First-principles data

formula  symmetry  system  functional  Bader charge of Be [e]  magnetic moment of Be [μB]  relaxation volume [Å³]  shortest Be-V distance [Å]  shortest Be-N distance [Å]
V2N  P-31m  interstitial Be  r²SCAN  0.38  0  7.4  2.09  2.29